compound; symmetry; system; method; DOS near E_F (about ±0.4 eV) [states/eV per atom]
Ge₄S₅Te₃; Pm; at the lattice parameters of Hf₄S₅Te₃; DFT-LDA; 0.416